Simulation summary

Q: What does r2SCAN+rVV10 give for interstitial Ag in Na3VSe4 (P21/c)?
A: The binding energy Eb of one inserted Ag atom is -0.37 eV, the volume change on inserting one Ag atom is 12.9 Å^3 and the change in total magnetization of the cell upon insertion of one Ag atom is 1 μ_B.

Q: What does r2SCAN+rVV10 give for interstitial Ag in Mg25Se27Sn (Imm2, #44) (remark: may include the filling of a band)?
A: The binding energy Eb of one inserted Ag atom is 0.20 eV.

Task: estimate the r2SCAN meta-GGA result for interstitial Ag in Mg22SnTe24 (Amm2, #38) (remark: may include the filling of a band).
Answer: binding energy Eb of one inserted Ag atom 0.19 eV

Q: What does r2SCAN+rVV10 give for interstitial Ag in Cd2LiTe4Tl (Pmn2_1, #31) (remark: with one Li atom pushed out of its site, may include the filling of a band)?
A: The binding energy Eb of one inserted Ag atom is -0.70 eV.

Q: What does r2SCAN+rVV10 give for interstitial Ag in In4Mg4SiTe12 (C2, #5) (remark: may include the filling of a band)?
A: The binding energy Eb of one inserted Ag atom is 0.07 eV.

Task: estimate the r2SCAN+rVV10 result for interstitial Ag in BeCdIn8PbSe20Zn4 (P1, #1).
Answer: binding energy Eb of one inserted Ag atom 0.00 eV, volume change on inserting one Ag atom 33.0 Å^3 and change in total magnetization of the cell upon insertion of one Ag atom 1 μ_B

Task: estimate the r2SCAN meta-GGA result for interstitial Ag in F7GaPb (Imma, #74) (remark: may include the filling of a band).
Answer: binding energy Eb of one inserted Ag atom 0.06 eV

Q: What does r2SCAN meta-GGA give for interstitial Ag in AlMoO12P3 (P2_1/c, #14)?
A: The binding energy Eb of one inserted Ag atom is -0.47 eV, the volume change on inserting one Ag atom is 9.8 Å^3 and the change in total magnetization of the cell upon insertion of one Ag atom is 1 μ_B.

Q: What does r2SCAN meta-GGA give for interstitial Ag in BaF5Tl (R-3, #148) (remark: may include the filling of a band)?
A: The binding energy Eb of one inserted Ag atom is 0.48 eV.

Q: What does r2SCAN+rVV10 give for interstitial Ag in LiTlCd2Se4 (I-42m) (remark: may include the filling of a band)?
A: The binding energy Eb of one inserted Ag atom is -1.08 eV.

Q: What does r2SCAN+rVV10 give for interstitial Ag in Mg34SiTe36 (Pm, #6)?
A: The binding energy Eb of one inserted Ag atom is 0.15 eV, the volume change on inserting one Ag atom is 24.7 Å^3 and the change in total magnetization of the cell upon insertion of one Ag atom is 1 μ_B.

Q: What does r2SCAN+rVV10 give for interstitial Ag in In3GaSe4S2 (I41/amd) (remark: may include the filling of a band)?
A: The binding energy Eb of one inserted Ag atom is 0.13 eV.

Q: What does r2SCAN meta-GGA give for interstitial Ag in BaF7V (Pa-3, #205) (remark: may include the filling of a band)?
A: The binding energy Eb of one inserted Ag atom is -0.55 eV.

Q: What does r2SCAN+rVV10 give for interstitial Ag in S5Se3Sn4 (Cm, #8) (remark: may include the filling of a band)?
A: The binding energy Eb of one inserted Ag atom is -0.08 eV.

Task: estimate the r2SCAN+rVV10 result for interstitial Ag in Mg14Se16Sn (I4/mmm, #139) (remark: may include the filling of a band).
Answer: binding energy Eb of one inserted Ag atom -0.20 eV

Q: What does r2SCAN+rVV10 give for interstitial Ag in PbZn6In8Se20 (I-4) (remark: may include the filling of a band)?
A: The binding energy Eb of one inserted Ag atom is 0.11 eV.

Q: What does r2SCAN+rVV10 give for interstitial Ag in InNaS4Se2Sn2 (C2/m, #12) (remark: may include the filling of a band)?
A: The binding energy Eb of one inserted Ag atom is -0.40 eV.

Task: estimate the r2SCAN+rVV10 result for interstitial Ag in defect chalcopyrite HgIn2Te4 (I-4, #82) (remark: may include the filling of a band).
Answer: binding energy Eb of one inserted Ag atom -0.89 eV

Q: What does r2SCAN+rVV10 give for interstitial Ag in HfSSe (F-43m, #216) (remark: may include the filling of a band)?
A: The binding energy Eb of one inserted Ag atom is -0.19 eV.

Task: estimate the r2SCAN meta-GGA result for interstitial Ag in F7HfY (P2_1, #4) (remark: in a cell of 18 atoms).
Answer: binding energy Eb of one inserted Ag atom -3.00 eV and volume change on inserting one Ag atom 0.9 Å^3

Task: estimate the r2SCAN+rVV10 result for interstitial Ag in HgS6Sc2Sn (I4_1/amd, #141) (remark: may include the filling of a band).
Answer: binding energy Eb of one inserted Ag atom 0.21 eV

Q: What does r2SCAN+rVV10 give for interstitial Ag in Cd14GeTe16 (I-42m, #121) (remark: may include the filling of a band)?
A: The binding energy Eb of one inserted Ag atom is -0.35 eV.

Q: What does r2SCAN meta-GGA give for interstitial Ag in GeMg10Te12 (P3, #143) (remark: in a cell of 23 atoms, may include the filling of a band)?
A: The binding energy Eb of one inserted Ag atom is 0.19 eV.

Task: estimate the r2SCAN+rVV10 result for interstitial Ag in Cd2HgSSe2 (Cmc2_1, #36) (remark: may include the filling of a band).
Answer: binding energy Eb of one inserted Ag atom -1.46 eV

Task: estimate the r2SCAN+rVV10 result for interstitial Ag in In4S6Se2Zr (R3m, #160) (remark: may include the filling of a band).
Answer: binding energy Eb of one inserted Ag atom -0.34 eV